Fe2(SO4)3 (R-3) was studied in r2SCAN meta-GGA, where its elastic shear modulus equals 35 GPa and its Young's modulus equals 85 GPa. TlDy4In3Se8 (R-3m) was studied in r²SCAN+rVV10, where its bulk modulus B equals 44 GPa. Within r2SCAN meta-GGA, the (0001) surface of TiNb10VB24 (P-6m2) is found to have a surface energy σ of 3.00 J/m2. Within r²SCAN+rVV10, BaMg4Te4S (P213) is found to have a heat of formation of -1.28 eV per atom. Rb2PdPtS3 (Fmmm) was studied in r²SCAN+rVV10, where its average volume per atom equals 25.6 Å^3/atom. Ca1 O6 Ta2 (No. 62) was studied in HSE06 hybrid DFT, where its electronic contribution to the dielectric constant equals 4.24, its min ω_opt(Γ) equals 48 1/cm and its highest phonon frequency at Γ with the non-analytical term correction equals 922 1/cm. SrZnSi (P-6m2) was studied in r2SCAN meta-GGA, where its total magnetic moment per atom equals 0.00 μB/atom. Within r2SCAN meta-GGA, Ac1 Nb1 O4 (No. 88) is found to have an average volume per atom of 15.3 Å^3/atom. Al1 B2 O6 Y1 (No. 148) was studied in r²SCAN+U ΔSCF, scaled to measurement, where its estimated energy of the first Ce³⁺ 4f–5d absorption band equals 3.82 eV. Co2 Si1 Ti1 (No. 194) was studied in r2SCAN meta-GGA, where its largest site-resolved magnetic moment equals 1.03 Bohr magnetons, its net magnetization equals 0.00 T, its absolute value of the spin polarization at EF equals 0.00 % and its energetic preference for ferromagnetism over the lowest-lying alternative ordering equals -14 meV per magnetic atom. Experimentally, Co2 Si1 Ti1 (phase not stated) has a saturation moment per atom of 0.49 μB (5 K, SQUID magnetometry). Within r2SCAN meta-GGA, BaMn3Co8Ge3As2 (P4/mmm) is found to have an average volume per atom of 14.0 Å^3/atom. Within r2SCAN meta-GGA, C7 Ti8 (No. 2) is found to have an average volume per atom of 10.8 Å^3/atom. Rb5Nb12O32 (P2/m) was studied in r2SCAN meta-GGA, where its heat of formation equals -2.82 eV per atom. Within vdW-DF-cx, As1 Ba1 Sr1 (No. 160) is found to have a largest site-resolved magnetic moment of 0.06 Bohr magnetons, a net magnetization of 0.08 T and an absolute value of the spin polarization at EF of 55 %. Within r²SCAN+rVV10, the (1-10) surface plane of Ag1 Cd3 Gd1 Hg7 Se8 Te4 (No. 1) is found to have a surface energy σ of 0.29 J/m2. SnV2Br6 (P2221) was studied in r2SCAN meta-GGA, where its largest site-resolved magnetic moment equals 2.50 Bohr magnetons, its net magnetization equals 0.00 T and its energetic preference for ferromagnetism over the lowest-lying alternative ordering equals -93 meV per magnetic atom. Co3 Cu1 Ga4 (No. 229) was studied in r²SCAN+rVV10, where its bulk modulus B equals 171 GPa. Within the study of adsorption in HSE06+D4 (starting from r²SCAN's structures), the (001) surface plane of Cu1 Ge4 P2 Pd1 S2 Zr4 (No. 115) is found to have a ΔE_ads of H (HSE06-D4) of 0.87 eV, an energy of adsorption of CO from the D4-corrected HSE06 hybrid functional of -0.60 eV and a difference in adsorption energies (H minus CO) at the HSE06-D4 level of 1.47 eV. Bi3 Cu1 O16 Te1 W3 (No. 1) was studied in r2SCAN meta-GGA, where its heat of formation equals -1.76 eV per atom. Within r2SCAN meta-GGA, half-Heusler YPtSb (elements: metals) (remark: another defect is cheaper) is found to have a lowest antisite pair formation energy of 5.54 eV. Within r²SCAN+rVV10, Ge1 H2 O6 Te1 (No. 1) is found to have a heat of formation of -1.25 eV per atom. RbCu9HgMnSb4S13 (C2) was studied in HSE06 hybrid DFT, where its calculated band gap equals 1.85 eV. Ca1 O2 Sr1 (No. 166) was studied in r2SCAN meta-GGA, where its density ρ equals 4.30 g/cm³, its formation energy with respect to competing phases equals 28 meV atom⁻¹ and its E_coh equals 5.46 eV per atom. Within r2SCAN meta-GGA, CaAlO(BO3) (Ccc2) is found to have a density ρ of 2.61 g/cm³, a formation energy with respect to competing phases of 10 meV atom⁻¹ and an E_coh of 6.46 eV per atom. TaMoS4 (Pbcm) was studied in r2SCAN meta-GGA, where its heat of formation equals -1.08 eV per atom. Within r2SCAN meta-GGA, the (10-10) surface plane of Hf5 Pd3 (No. 193) is found to have a surface energy σ of 1.90 J/m2. Within HSE06 hybrid DFT, O3 Sr1 Te1 (No. 11) is found to have a calculated minimum direct energy gap of 3.17 eV. Y23AgAl8O48 (P1) (gap: HSE06, wavelength: 589, thickness: 500) was studied in r²SCAN with independent particles and HSE06's gap, at 589 nm, where its index of refraction at λ = 589 nm (if hν is below the direct bandgap) equals 2.08 and its birefringence Δn at 589 nm for a photon energy below the direct gap equals 0.226. Ag1 Cs2 I3 (No. 62) was studied in r²SCAN+rVV10, where its total magnetic moment per atom equals 0.00 μB/atom. A neutral missing Te atom (VTe) in Ir1 Os1 S1 Sb1 Se1 Te1 (No. 7) (under tellurium-rich conditions) was studied in r²SCAN+rVV10, where its energy of formation equals 4.56 eV. The (0001) surface plane of Cd5 In9 Ni21 Sb7 (No. 174) (slab: large) was studied in r2SCAN meta-GGA, where its E_ads(H) from r2SCAN equals -0.78 eV, its E_ads(S) from r2SCAN equals -1.27 eV and its r2SCAN-calculated ΔΔE_ads(H − S) equals 0.48 eV. Within r²SCAN+rVV10, Ru3 Sn2 Sr1 Zr1 (No. 129) is found to have an average volume per atom of 20.2 Å^3/atom.